First-principles data

r²SCAN+rVV10 gives an isolated slab with 8 metal-atom layers built from bulk P21/c ZrO2 in the (001) orientation (uncovered surfaces) (remark: not checked against measurements; the k-mesh can miss a band edge) a depth of the bulk conduction band minimum below the mean vacuum level of the two faces of 3.46 eV.

HSE06 on r²SCAN+rVV10 geometries predicts that an isolated slab with 5 metal-atom layers built from bulk P21/c HfO2 in the (011) orientation (uncovered surfaces) (remark: not checked against measurements; the k-mesh can miss a band edge) has a χ (from bulk CBM, face with higher E_vac) of 2.05 eV and an electron affinity χ of the lower-E_vac face, referenced to the bulk conduction band minimum of 1.44 eV.

r²SCAN+rVV10 gives an unsupported (110) nanosheet comprising 8 cationic layers of orthorhombic Pca21-Hf0.5Zr0.5O2 (polar axis along c, alternating Hf and Zr planes, 5 H2O adsorbed per 37 Å² surface cell on each side) (remark: not checked against measurements; some molecules are loosely bound and turn easily; sensitive to the arrangement of H; the k-mesh can miss a band edge) a depth of the bulk conduction band minimum below the mean vacuum level of the two faces of 1.17 eV.